DFT results

Crystal; Space group; Theory; Theoretical Eg^dir [eV]
Cu1 O2 Rh1; P63/mmc; r²SCAN+U; 1.45